First-principles data

Task: estimate the HSE result for Cd7S6Se (R3m, no. 160).
Answer: theoretical direct band gap 1.685 eV

Q: What does MACE-MPA-0 (machine-learned potential) give for Ni2Sn (P4/nmm, no. 129)?
A: The elastic stiffness coefficient c44 is 15.06 GPa, the VRH Poisson's ratio is 0.396, the longitudinal sound speed in the polycrystalline material is 4.361 km s⁻¹, the v_t (polycrystal) is 1.812 km s⁻¹ and the Debye characteristic temperature from elastic data is 249.2 K.

Task: estimate the HSE result for BaAs2 (P2_1/m, no. 11) (remark: without LO-TO splitting).
Answer: highest-frequency Γ mode without LO–TO splitting 258 cm^-1

Task: estimate the LDA+U result for CaMnBr4Cl2 (C2).
Answer: net spin moment 0.4 μB per atom